Calculated properties

wurtzite ZnO (P63mc), In on Zn's site next to a vacancy of Zn, charge 0, spin 1/2, about C1 symmetry, nucleus: Zn with 4 O at 1.96 to 1.98 Å, 4.8 Å from the atom with the most spin by PBEsol on HSE06 geometries -> zinc-67 nuclear quadrupole coupling constant (NQCC) -1.62 MHz, spin density integrated over the atom's Voronoi cell 0.004 electrons
ZrO₂ (Pca2₁) doped with Si at 6.25% of the cation sublattice, (001)-oriented film at -1% epitaxial strain, biaxial, one Zr₃₀Si₂O₆₄ special quasirandom structure, uniform switching through the Pbcm phase, oxygen ions passing through the cation planes by PBEsol (remark: not checked against measurements) -> ferroelectric switching barrier 164.4 meV per formula unit, relative energy of the reversed state (initial state = 0, dopants not redistributed) -2.4 meV per formula unit, switched charge density along c divided by two (Ps) 79.1 μC cm⁻²
fluorinated monoclinic ZrO₂(001) carrying 7.5 μ-F per nm², after 1.9 HF per nm² have adsorbed, 1.07 nm² surface cell by rev-vdW-DF2//r²SCAN+rVV10 -> vacuum level shift relative to the unmodified surface, referenced to the electrostatic potential deep in the slab 0.22 eV
amorphous Al2O3 with 7.2 OH per nm², reaction Hacac → acac* + H* (by O-H scission; Hacac = acetylacetone (enol)), 1.11 nm² cell, gas at 10 Pa by transition-state theory on ωB97M-V//r²SCAN+rVV10 (remark: r2SCAN+rVV10 missed its lab check on sticking probabilities; a lower path may exist; one patch of a glass that a learned potential made; the product can fall back, so it assumes a further step that takes 1 s; the slab has a lower form; with estimated vibrations) -> common logarithm of the net per-site reaction rate in s⁻¹ at 150 °C, competition from other reactions ignored -3.2, common logarithm of the net per-site reaction rate in s⁻¹ at 250 °C, competition from other reactions ignored -3.8, common logarithm of the net per-site reaction rate in s⁻¹ at 350 °C, competition from other reactions ignored -5.5, common logarithm of the net per-site reaction rate in s⁻¹ at 450 °C, competition from other reactions ignored -6.8
adsorbate-free Cu (111) facet, Cl atom (bonded to 3 Cu of the surface) of the adsorbed product of the step HfCl4 → HfCl3* + Cl*, coverage 1.14 × 10¹⁴ cm⁻² by r²SCAN ΔSCF on r²SCAN+rVV10 geometries (remark: not checked against measurements; the product may have lower forms) -> Cl 2p3/2 CLS vs. Hf-bonded Cl in gas-phase HfCl₄ (WF of the adsorbate-free surface added) -2.97 eV, Cl 2p3/2 initial-state shift vs. Hf-bound Cl in HfCl₄(g), adsorbate-free surface work function added 0.00 eV, screening term in ΔEB(Cl 2p3/2) relative to Hf-bound Cl in HfCl₄(g), with the adsorbate-free work function φ added to the Fermi-referenced EB -2.97 eV
Ti–N bond cleavage in Ti(OH)₃-NHTi(OH)₃ (a cluster model of an oxidized titanium nitride surface) by HCl in aqueous solution, 3 more waters included explicitly, 1 mol dm⁻³ etchant with its components already associated, metal first takes up the new ligand by PBE0-D3(BJ)/SMD//B3LYP-D4 (remark: this method missed its lab check; includes the metal's uptake of water; the metal may hold too few waters; forms with a further bridge, which can be much lower, were left out) -> ΔGRC relative to isolated reactants (T = 25 °C) -39.5 kJ mol⁻¹, G_rel of the intermediate after coordination of a new non-water ligand to the metal and before bond cleavage (25 °C, reference: separated reactants) -41.2 kJ mol⁻¹, Gibbs energy of the Ti–N cleavage transition state (TS2) at 25 °C measured from the reactants at infinite separation -15.8 kJ mol⁻¹, ΔG(separated reactants → product complex) at 25 °C -88.3 kJ mol⁻¹
V_O near the a-ZrO₂/a-Al₂O₃ interface, 0.1 Å deep in the a-Al₂O₃ layer measured from interface 1, bonded to 1 Al and 2 Zr by HSE06 (remark: one site in one model) -> integrated spin density in charge state -1 1 μ_B, shortest Zr···Zr separation across the vacancy, charge state -1 3.00 Å, maximum on-site spin moment from Hirshfeld partitioning, on Zr, charge state -1 0.44 μ_B
gaseous WF5(OtBu), name: (tert-butoxo)pentafluorotungsten by B2GP-PLYP-D3(BJ)//ωB97X-D3(BJ) (remark: not checked against measurements; the ion is at best metastable) -> first adiabatic ionization energy 10.53 eV